Computed values

Measurements on CdS (cubic, F-43m) at ambient pressure find a = 5.82 Å (X-ray diffraction) and a density of 4.82 g/cm³. When zinc-blende cadmium sulphide (at 8 GPa) is calculated with DFT-PBEsol, the lattice constant a is 5.629 angstrom, the mass density is 5.382 g cm⁻³, the mean nearest-neighbour (NN) spacing is 2.437 angstrom, the shortest Cd–neighbor distance in the first coordination shell is 2.437 angstrom, the distance from Cd to its farthest first-shell neighbor is 2.437 angstrom and the dilatation ΔV/V is -9.701 %.

When LiN3 (C2/m) is measured, the formation enthalpy is 10.8 kJ/mol (298 K). We ran SevenNet-l3i5 (machine-learned potential) on lithium azide (space group R-3m, no. 166) and found that its E_form is -0.19 eV atom⁻¹.

When SrB2SnO6 (space group R-3, no. 148) (on the lattice of CaB2SnO6) is calculated with DFT (LDA), the calculated E_g^dir is 4.716 eV.

We ran PET-OMAD-S (machine-learned potential) on L12 ZnPt3 and found that its polycrystalline P-wave velocity is 4.062 km s⁻¹, its v_t (polycrystal) is 1.938 km s⁻¹ and its Debye characteristic temperature from elastic data is 266.1 K.